First-principles data

Nb4AlC3 MAX phase, (0001) facet by the study of adsorption in HSE06+D4 (starting from r²SCAN's structures) -> HSE06+D4 adsorption energy of oxygen -2.261 eV
AgAuS (space group P21/m), (100) facet by the study of adsorption in HSE06+D4 (starting from r²SCAN's structures) -> HSE06+D4 adsorption energy of oxygen 2.64 eV, HSE06+D4 adsorption energy of sulfur 0.85 eV, HSE06+D4 adsorption energy difference (O minus S) 1.788 eV
Hg3CdTe4 (space group P-43m), (100) surface by the study of adsorption in HSE06+D4 (starting from r²SCAN+rVV10's structures) -> HSE06+D4 adsorption energy of oxygen 2.21 eV, HSE06+D4 adsorption energy of sulfur 0.63 eV, HSE06+D4 adsorption energy difference (O minus S) 1.58 eV
chalcopyrite CdGeP2 (space group I-42d), (100) facet by the study of adsorption in HSE06+D4 (starting from r²SCAN's structures) -> HSE06+D4 adsorption energy of oxygen -0.28 eV, HSE06+D4 adsorption energy of sulfur -1.41 eV, HSE06+D4 adsorption energy difference (O minus S) 1.13 eV
ScHfSi2 (space group Amm2), (001) facet by the study of adsorption in HSE06+D4 (starting from r²SCAN's structures) -> HSE06+D4 adsorption energy of oxygen -1.68 eV
Nb3As (space group Pm-3n), (211) facet by the study of adsorption in HSE06+D4 (starting from r²SCAN's structures) -> HSE06+D4 adsorption energy of oxygen -2.669 eV
TiCrC2 (space group P63/mmc), (10-10) facet by the study of adsorption in HSE06+D4 (starting from r²SCAN's structures) -> HSE06+D4 adsorption energy of oxygen 0.13 eV
AgCdGaTe3 (space group Cm), (010) facet by the study of adsorption in HSE06+D4 (starting from r²SCAN+rVV10's structures) -> HSE06+D4 adsorption energy of oxygen 1.70 eV, HSE06+D4 adsorption energy of sulfur 0.34 eV, HSE06+D4 adsorption energy difference (O minus S) 1.359 eV
Ta4AlC3 (space group P63/mmc), (10-10) facet by the study of adsorption in HSE06+D4 (starting from r²SCAN's structures) -> HSE06+D4 adsorption energy of oxygen -2.05 eV
CuPt-ordered Ga0.5Al0.5As, (11-20) facet by the study of adsorption in HSE06+D4 (starting from r²SCAN's structures) -> HSE06+D4 adsorption energy of oxygen 0.39 eV, HSE06+D4 adsorption energy of sulfur -0.37 eV, HSE06+D4 adsorption energy difference (O minus S) 0.766 eV
Ti2Ni2In (space group P42/mnm), (101) facet by the study of adsorption in HSE06+D4 (starting from r²SCAN's structures) -> HSE06+D4 adsorption energy of oxygen -1.93 eV, HSE06+D4 adsorption energy of nitrogen -2.16 eV, HSE06+D4 adsorption energy difference (N minus O) -0.23 eV
BeCdSn2P4 (space group I-4), (100) facet by the study of adsorption in HSE06+D4 (starting from r²SCAN's structures) -> HSE06+D4 adsorption energy of oxygen -0.94 eV, HSE06+D4 adsorption energy of sulfur -0.99 eV, HSE06+D4 adsorption energy difference (O minus S) 0.043 eV
Pd4Se (space group P-421c), (102) facet by the study of adsorption in HSE06+D4 (starting from r²SCAN's structures) -> HSE06+D4 adsorption energy of oxygen 1.75 eV
V4InGaC2 (space group P-6m2), (0001) surface by the study of adsorption in HSE06+D4 (starting from r²SCAN's structures) -> HSE06+D4 adsorption energy of oxygen -2.66 eV
ordered Ga0.2Al0.8Sb (space group Imm2), (100) facet by the study of adsorption in HSE06+D4 (starting from r²SCAN+rVV10's structures) -> HSE06+D4 adsorption energy of oxygen 0.00 eV, HSE06+D4 adsorption energy of sulfur -0.51 eV, HSE06+D4 adsorption energy difference (O minus S) 0.511 eV
Pr2Al2Ge (space group Cmcm), (010) surface by the study of adsorption in HSE06+D4 (starting from r²SCAN's structures) -> HSE06+D4 adsorption energy of oxygen -1.08 eV